First-principles data

We ran r²SCAN+rVV10 on V2O5 in C2/m and found that its total magnetic moment per atom is 0.00 Bohr magnetons per atom. When Rh₅In₃ in Cmmm is calculated with r²SCAN, the calculated energy band gap is 0.00 eV. When ScNi₂P₂ in P3̄m1 is calculated with r²SCAN, the mass density is 5.20 g/cc, the decomposition energy ΔEd (compound minus competing phases) is 36 meV atom⁻¹, the cohesive energy (E_coh) is 5.00 eV/atom and the density of states at the Fermi level is 0.83 per eV per atom. When Mg₃₁Zn₈RuO₄₀ in P4/m is calculated with r²SCAN, the mass density is 4.45 g/cc, the decomposition energy ΔEd (compound minus competing phases) is 36 meV atom⁻¹ and the cohesive energy (E_coh) is 4.93 eV/atom. We ran r²SCAN on Zr4TiZnSb2 in I4/mcm and found that its cell volume per atom is 20.5 Å^3/atom. We ran r²SCAN on GeSi3C4 in P63mc and found that its calculated direct band gap is 2.69 eV. We ran r²SCAN on Ni₁₁Ge₃Si₃ in P6̄2m and found that its cell volume per atom is 11.3 Å^3/atom. When Pt₂Nb₄N₃ in R3̄m is calculated with r²SCAN, the calculated energy band gap is 0.00 eV. We ran r²SCAN on Ti2InO in C2/m (no spin) and found that its cell volume per atom is 14.6 Å^3/atom. When ScWN₃ in C2/c is calculated with a learned potential, on a structure that the potential relaxed and DFT didn't, the equilibrium volume V0 from ML force field relaxation only (no DFT relaxation) is 12.90 Å^3/atom, the formation energy from a machine-learning potential on its own relaxed structure without DFT relaxation is -0.903 eV/atom and the MLIP energy above competing phases (MLIP-relaxed structure, no DFT relaxation) is 139 meV atom⁻¹. We ran PBEsol on Ho₅Pt₃ in P4/ncc (remark: 4f moments left out) and found that its total magnetic moment per atom is 0.00 Bohr magnetons per atom. We ran r²SCAN on HfZrTa2N6 in Amm2 and found that its formation enthalpy is -1.52 eV/atom. When the (102̄) face of NaCa₃AlAs₂Se₂ in P2₁/c is calculated with r²SCAN+rVV10, the surface energy σ is 0.61 J m-2. We ran r²SCAN on the (100) face of OsSeS in P2₁3 and found that its ionization potential (IP) is 5.03 eV. When a neutral O vacancy in ZnMn12Al7Si11O44(AsO4) in P1 is calculated with r²SCAN+U, the M_tot(with vacancy) − M_tot(pristine) is 0.00 Bohr magnetons. We ran r²SCAN on Ba₂O in Ibam and found that its cell volume per atom is 49.7 Å^3/atom. We ran r²SCAN on MgF₂ in Pbcn and found that its elongation ratio of the Wulff shape is 1.05, its flatness of the minimum-surface-energy crystal shape is 1.02, its relative area of the most exposed facet family in the Wulff construction is 48 %, its mean specific surface energy of the Wulff polyhedron is 0.84 J m-2, its formation energy at a particle size of 5 nm is -3.756 eV/atom and its sphericity of the Wulff shape is 0.93. We ran r²SCAN on the (101) face of V₃O in P2₁/m and found that its work function is 3.88 eV. When Ce₈Pt₂ZrO₂₀ in C2/m is calculated with r²SCAN+U, the total magnetic moment per atom is 0.00 Bohr magnetons per atom. When CsSc₃O₂N₂ in P2₁/m is calculated with r²SCAN+rVV10, the G is 33 GPa and the elastic modulus (E) is 82 GPa. We ran r²SCAN on the (112) face of orthorhombic DyAlO₃ (remark: 4f levels left out) and found that its ionization potential (IP) is 6.68 eV. We ran r²SCAN on Zr₃SnO₈ in P4̄3m and found that its calculated energy band gap is 4.62 eV. We ran r²SCAN on ordered Ba₀.₅Sr₁.₅InO₃Cl in P2₁ and found that its shallow-donor binding energy in the hydrogenic effective-mass approximation is 34.84 meV, its aB* of a hydrogen-like donor is 13.5 Å and its total (electronic + ionic) dielectric constant ε0 for screening of a point charge is 15.4. We ran r²SCAN on the (112) surface of AgZn2AlO4 in I-42m and found that its surface energy σ is 1.19 J m-2.